- amorphous In-Ga-Zn oxide (In:Ga:Zn = 1:1:4), 11 O atoms (those within 4 Å of the defect) at an O vacancy (charge +2; the missing O was bonded to 1 In, 1 Ga and 2 Zn; nearest metals Zn at 2.6 Å, In at 2.6 Å, Ga at 2.7 Å, Zn at 2.8 Å and Ga at 3.2 Å): r²SCAN (remark: not checked against measurements; a learned potential made the glass; without the cell's charged background, about 0.2 eV higher per unit of positive charge) initial-state contribution to the mean oxygen 1s binding-energy shift from the same atoms in the absence of the defect 0.16 eV
- HfF4(100) plus one HfF4 unit, reaction Hf* + 4 F* + 4 H2(g) → HfH4(g) + 4 HF(g) at the added Hf atom (originally bonded to 6 F), simulation cell with a 1.52 nm² cross-section parallel to the surface: HSE06-D3(BJ)//r²SCAN+rVV10 (remark: r2SCAN+rVV10 missed its lab check on which materials etch) overall reaction energy, normalized per atom removed 10.50 eV
- [Au(SO4)(OH)]²⁻(aq), linear, singlet, ligand bound by 1 sulfuryl O; ligand, in any protonation state: sulfate: B3LYP-D4/C-PCM with no outer waters Au–O bond length to the sulfuryl donor 2.055 angstrom, Au–O(hydroxide) bond distance 2.010 angstrom
- gaseous AlCl(NMe2), name: chloro(dimethylamido)aluminium: G0W0@ωB97X-D3(BJ)//ωB97X-D3(BJ) (remark: not checked against measurements) binding energy of occupied level 13, counted from the highest, with levels of like energy grouped 23.1 eV, binding energy of occupied level 14, counted from the highest, with levels of like energy grouped 24.6 eV, binding energy of occupied level 15, counted from the highest, with levels of like energy grouped 27.6 eV
- amorphous InGaZnO_x (In/Ga/Zn molar ratio 5/1/3), In atom (bonded to 6 O; 2.62 Å from the defect) at two interstitial H from a split H2 (charge 0; as one H on metal and a hydroxyl; the metals nearest to either H are Zn at 1.7 Å, Zn at 2.0 Å, In at 2.5 Å, In at 2.6 Å and In at 2.6 Å): LAK on r²SCAN geometries (remark: such values missed their lab check, which had only other elements; a learned potential made the glass; the sign means little, as η is near 1) C_Q(¹¹⁵In) -189 MHz
- the aqueous cleavage of the Si-O bond of SiF3-OTi(OH)3 (a cluster model of a silicate of Ti) by water (helped by H3PO4), 3 further explicit waters, etchant at 1 mol/L, associative path: ωB97M-V/SMD//B3LYP-D4 (remark: this method missed its lab check; includes the metal's uptake of water; the metal may hold too few waters; forms with a further bridge, which can be much lower, were left out) electronic energy ΔE of the third reaction intermediate (adduct) measured from the separated reactants -87.6 kJ/mol, electronic energy of the fourth transition state relative to the separated reactants (Si-O breaks and H transfer) -56.5 kJ/mol, electronic energy of the product complex relative to the isolated reactants -53.0 kJ/mol
- wurtzite (B4) ZnO with a bare (10-10) surface, Si atom (in Cl2Si; bonded to 2 Cl, and to 2 O of the surface) of the adsorbed product of the step SiCl3* → SiCl2* + Cl* (earlier: Si2Cl6 dissociates at its bond to SiCl3; SiCl3 = trichlorosilyl), adsorbed at an areal density of 0.75/nm²: r²SCAN ΔSCF on r²SCAN+rVV10 geometries (remark: not checked against measurements; the product may have lower forms) Si 2p3/2 binding energy shift relative to Si bonded to 3 Cl and Si in gas-phase Si2Cl6 -1.13 eV, Si 2p3/2 BE shift due to initial-state effects (ref. Si bound to 3 Cl and Si in Si2Cl6 vapour) -0.40 eV, ΔBE_final-state(Si 2p3/2) vs. Si bonded to 3 Cl and Si in Si2Cl6(g) -0.73 eV
- monoclinic Ga2O3, substitutional Ca impurity at the Ga site next to a substitutional Ti impurity at the Ga site, lowest-energy configuration for each charge state: HSE06 (remark: not checked against measurements) relaxation volume ΔV_rel of the 0 charge state 13.3 Å^3, dE_f/dε for biaxial strain in the (001) plane, tension positive, q = 0 -243 meV/%, formation energy change per unit tensile strain under [100] uniaxial stress, defect charge 0 -54 meV/%
- Ga_Si near the interface of an a-SiO2 layer on a-InGaZnO4 (model #2), distance to interface 1 = 5.7 Å, in a-SiO2, O coordination number 4: HSE06 (remark: one site in one model) net spin magnetic moment in charge state -1 0.00 Bohr magnetons, nearest-neighbour distance of the Ga atom (Ga–O), q = -1 1.808 angstrom, atomic charge of Ga in the intrinsic atomic orbital basis, charge state -1 1.23 e
- bare TiN(100) + 1.4 H/nm², recoil ejection of TiH from the surface, surface-normal impulse toward the vacuum on all of TiH, linked to the slab by 5 Ti–N bonds, its Ti located 1.75 Å below the uppermost atom, 0.71 nm² cell at 0 K: r²SCAN+rVV10 on r²SCAN geometries (remark: not checked against measurements) unrelaxed removal energy of neutral TiH (all atoms fixed) 8.85 eV
- a free-standing (111) film of 6 cation layers cut from monoclinic (P21/c) Hf0.5Zr0.5O2, Hf and Zr in alternate planes, bare, doped with 1 La for Hf and 1 interstitial H per 49 Å² cell, dopants in the second cation layer: r²SCAN+rVV10 (remark: not checked against measurements) dopant solution energy (H2O and hexagonal La2O3 consumed, monoclinic HfO2 formed) -0.177 eV per La, change in vacuum-level discontinuity on dopant incorporation (surface near the dopants minus remote surface) -0.01 eV
- amorphous indium gallium oxide with an atomic In:Ga ratio of 1:1, In atom (neighbours O at 2.06, 2.08, 2.15, 2.24, 2.40 and 2.56 Å; nearest metal Ga at 3.06 Å; 5.25 Å from the defect) at an O vacancy holding one H (charge 0; as H on metal; the missing O was bonded to 3 In and 1 Ga; nearest metals Ga at 2.1 Å, In at 2.5 Å, In at 2.7 Å, In at 3.2 Å and In at 3.2 Å): LAK on r²SCAN geometries (remark: a learned potential made the glass; this form is never the stable one in HSE06) s-orbital spin population in the atom's PAW sphere 0.001 electrons, spin-up minus spin-down p occupancy of the atom's PAW sphere 0.001 electrons, d-projected spin population within the atomic PAW sphere 0.001 electrons
- HfO2 (Pca21, orthorhombic), substitutional Sc impurity at the Hf site, charge 0, spin 1/2, about C1 symmetry, nucleus: Hf with 7 O at 2.03 to 2.25 Å, 2.25 Å from the atom with the most spin: DD-PBE0 on HSE06 geometries (remark: a lower, rearranged state exists; the electron may be partly the host's own; the isotropic part lacks core polarization) ¹⁷⁷Hf isotropic hyperfine parameter a_iso -14.4 MHz, ¹⁷⁷Hf anisotropic hyperfine parameter b (A∥ = a + 2b) -0.67 MHz
- amorphous In-Zn oxide (In:Zn = 1:1), In atom (with a share of the trapped electrons; neighbours O at 2.18, 2.21, 2.24 and 2.34 Å; nearest metal Zn at 2.72 Å; 3.32 Å from the defect) at interstitial H (charge -1; as a hydroxyl; nearest metals Zn at 2.5 Å, Zn at 2.6 Å, Zn at 2.7 Å, In at 2.9 Å and Zn at 3.2 Å): LAK on r²SCAN geometries (remark: such values missed their lab check, which had only other elements; a learned potential made the glass; it may ionize in a larger cell; metals trap two of the electrons, and in HSE06 such forms are almost never as stable as charge +1) C_Q(¹¹⁵In) -148 MHz, electric field gradient asymmetry parameter 0.76
- Ta3B4 (Immm): r²SCAN + Boltzmann transport (remark: this method missed its lab check) ρ_a(373 K), phonon-limited 10.5 μΩ cm, electrical resistivity due to phonon scattering at 373 K, current along b 13.8 μΩ cm, electrical resistivity due to phonon scattering at 373 K, current along c 15.2 μΩ cm, orientationally averaged phonon-limited resistivity at 373 K 12.8 μΩ cm
- amorphous gallium zinc oxide with an atomic Ga:Zn ratio of 5:1, O atom (bonded to 2 Ga and 1 Zn; 3.20 Å from the defect) at an O vacancy (charge 0; the missing O was bonded to 1 Ga and 2 Zn; nearest metals Ga at 1.5 Å, Zn at 1.6 Å, Zn at 2.5 Å, Ga at 3.2 Å and Ga at 3.5 Å): r²SCAN (remark: such values missed their lab check; a learned potential made the glass) ¹⁷O quadrupole coupling constant (C_Q) 5.75 MHz, electric field gradient asymmetry parameter 0.74
- monoclinic HfO2(010) film with W(110) top and bottom electrodes and 5.6 × 10¹⁴ cm⁻² of extra oxygen, O atom (bonded to 3 W at 2.01 to 2.19 Å; 3.2 Å from the defect's centre; 1.1 Å outside the electrode's outer plane) at La on Hf's site (2.7 Å into the monoclinic HfO2(010) from the electrode's outer plane) in a stack: r²SCAN (remark: one small model of the interface; includes a wider rearrangement of the stack; atoms move off their sites) ground-state net Bader charge on the oxygen atom -1.21 e
- IrAl3 (P63/mmc, hexagonal), structure type Na3As, tensile axis ∥ [2-1-10], other σ_ij = 0: r²SCAN (remark: past the first instability in r2SCAN) ΔV/V_0 at 20% tensile strain 12.0 %, ΔV/V_0 at 22.5% tensile strain 13.6 %, ΔV/V_0 at 25% tensile strain 15.3 %, ΔV/V_0 at 27.5% tensile strain 16.9 %
- ordered Hf0.5Zr0.5O2 (Pc, monoclinic), substitutional C impurity at the O site next to a substitutional C impurity at the O site, polar orthorhombic phase, Hf and Zr in alternate (001) planes, charge -1, spin 1/2, on the O site with 2 Hf and 2 Zr at a mean 2.19 Å and the O site with 2 Hf and 2 Zr at a mean 2.19 Å, about C1 symmetry, nucleus: C with 1 C at 1.46 Å, 2 Zr at 2.16 to 2.17 Å and 2 Hf at 2.33 to 2.48 Å, part of the defect, 1.46 Å from the atom with the most spin: r²SCAN on HSE06 geometries (remark: this charge is never the stable one) atomic spin population (Voronoi partitioning) 0.196 electrons
- B1 MgO, native O interstitial, charge +1, C2h symmetry, local vibrational mode: the only one, mainly a stretch of O-O: HSE06 at r²SCAN's lattice (remark: its lab check passed, but had no case like this) vibrational frequency in the harmonic approximation 1290 cm^-1
- reaction Rh(C2H4)2(Cp)* → Rh(C2H4)2* + (Cp)* on Rh(111) precovered with 1.9 (Cp) per nm², 1.57 nm² of surface per periodic cell: harmonic transition-state theory on optB88-vdW//rev-vdW-DF2 (remark: the same calculation in rev-vdW-DF2 missed its lab check on clean surfaces' barriers; only an estimate, as no saddle converged; may be too fast, as any rise to the separated fragments isn't counted) log10(k_f/s⁻¹) at 200 °C 4.8, log10(k_f/s⁻¹) at 300 °C 6.2, log10(k_f/s⁻¹) at 400 °C 7.2
- gaseous NiPr2, name: diisopropylaminyl radical: G0W0@ωB97X-D3(BJ)//ωB97X-D3(BJ) (remark: not checked against measurements) binding energy of occupied level 19, counted from the highest, with levels of like energy grouped 25.1 eV, binding energy of occupied level 20, counted from the highest, with levels of like energy grouped 27.5 eV, binding energy of occupied level 21, counted from the highest, with levels of like energy grouped 28.2 eV
- 4H-SiC (P63mc), C on Si's site next to O on C's site, 4H polytype, charge +1, Cs symmetry: HSE06 at r²SCAN's lattice mean separation of the defect's carbon atom from 3 neighbouring carbon atoms 1.569 angstrom, mean separation of the defect's oxygen atom from 3 neighbouring silicon atoms 1.834 angstrom
- reaction HF* → F* + H* on Si-terminated tetragonal MoSi2(112) precovered with 16.9 F per nm², 1.24 nm² of surface per periodic cell: optB88-vdW//rev-vdW-DF2 (remark: the same calculation in rev-vdW-DF2 missed its lab check on clean surfaces' barriers; the layer has a lower arrangement that the search missed; the barrier may be too high, as the path starts above the reactants' lowest state; the surface itself rearranges; the layer rearranges into a higher form than its reference, and a lower one may exist; may include a further rebuilding of the surface) apparent activation barrier, referenced to the gas-phase reactant 0.88 eV, ΔE_a,app (covered − clean), with gas-phase reference states 0.79 eV